DFT results

the reaction ZnF* → Zn* + F* on Ir(111)
functional: optB88-vdW//rev-vdW-DF2
remark: the same calculation in rev-vdW-DF2 missed its lab check
activation barrier from the adsorbed reactant: 0.79 eV

the reaction HF* → F* + H* on Al-terminated θ-CuAl2(001)
functional: rev-vdW-DF2
remark: this method missed its lab check; the saddle is mainly another motion than the bond's breaking
activation barrier from the adsorbed reactant: 0.02 eV
energy of the transition state relative to the gas-phase reactant: -0.17 eV

the reaction Mo((CH3)3CN)2(N(CH3)2)(NH2)* → Mo((CH3)3CN)2(NH2)* + N(CH3)2* on Mo/N-terminated β-Mo2N(001)
functional: RPBE//rev-vdW-DF2
remark: the program warned about an electronic state
activation barrier from the adsorbed reactant: 1.07 eV

the reaction MoI3* → MoI2* + I* on Si-terminated Mo3Si(110)
functional: r2SCAN+rVV10//rev-vdW-DF2
remark: the same calculation in rev-vdW-DF2 missed its lab check
activation barrier from the adsorbed reactant: 0.29 eV

scission of surface-bound COOH into surface-bound CO and OH on the N/Ti termination of TiN(100)
functional: optB88-vdW//rev-vdW-DF2
remark: the same calculation in rev-vdW-DF2 missed its lab check; the saddle is mainly another motion than the bond's breaking
activation barrier from the adsorbed reactant: 0.38 eV

CH3C(a) → CH3(a) + C(a) on the molybdenum (111) surface
functional: optB88-vdW//rev-vdW-DF2
remark: the same calculation in rev-vdW-DF2 missed its lab check
activation barrier from the adsorbed reactant: 1.04 eV

decomposition of adsorbed MoO2Cl2 to adsorbed MoOCl2 and adsorbed O on silicon-terminated tetragonal MoSi2(112) with 16.9 extra silicon atoms preadsorbed per square nanometer, simulation cell of 1.24 nm² in the surface plane
functional: r2SCAN+rVV10//rev-vdW-DF2
remark: the same calculation in rev-vdW-DF2 missed its lab check on clean surfaces' barriers; the surface itself rearranges; the layer rearranges into a lower form than its reference; the layer has a lower arrangement that the search missed; the saddle has no imaginary mode on a rigid slab; counts from the reactant's rearranged layer; the top may be too high, as its layer is in a higher form than the reactant's; the saddle is mainly another motion than the bond's breaking; further bonds break past the saddle
activation barrier from the adsorbed reactant: 0.07 eV

cyclo[CCCHCHCH](a) → CCHCHCHC(a) step on a NiAl(110) slab with mixed Al–Ni termination
functional: RPBE//rev-vdW-DF2
activation barrier from the adsorbed reactant: 0.78 eV

cyclo[C(CHCH3)CCHCHCH](ads) → cyclo[C(CCH3)CCHCHCH](ads) + H(ads) over Si-terminated NiSi2 (111)
functional: rev-vdW-DF2
remark: this method missed its lab check
activation barrier from the adsorbed reactant: 1.23 eV

CH2C(a) → CH2(a) + C(a) on the ruthenium (10-15) surface
functional: RPBE//rev-vdW-DF2
activation barrier from the adsorbed reactant: 1.28 eV

AlH(CH3)2I* → Al(CH3)2I* + H* on the Al-terminated Al3Ti(110) surface
functional: RPBE//rev-vdW-DF2
remark: a bond is so stretched that an adsorbate may be little more than its pieces
activation barrier from the adsorbed reactant: 0.13 eV

reaction Ru(CH3C(CH)C(CH2)CH3)* → Ru* + CH3C(CH)C(CH2)CH3* on Ru/Si-terminated CsCl-type RuSi(110)
functional: optB88-vdW//rev-vdW-DF2
remark: the same calculation in rev-vdW-DF2 missed its lab check; a much lower path may exist; an earlier saddle may be higher; only an estimate, as no saddle converged
activation barrier from the adsorbed reactant: 1.56 eV